{"compound": "Ir(acac)(CO)2 adsorbed on Ir(211) precovered with 4.4 Al per nm²", "system": "1.82 nm² cell, acac: acetylacetonate", "method": "rev-vdW-DF2", "remark": "an adsorbed state may be short-lived", "smallest bond length between Ir of the adsorbate and Al of the surface [Å]": 2.58, "shortest bond from adsorbate Ir to surface Ir [Å]": 2.65, "smallest bond length between O of the adsorbate and Ir of the surface [Å]": 2.26, "smallest bond length between O of the adsorbate and Al of the surface [Å]": 1.77, "smallest bond length between C of the adsorbate and Ir of the surface [Å]": 1.98, "smallest bond length between C of the adsorbate and Al of the surface [Å]": 2.29}